We ran r²SCAN on ZrNi$_2$Ga$_5$ in I4/mmm and found that its intrinsic resistivity at 300 K is 21 μΩ cm.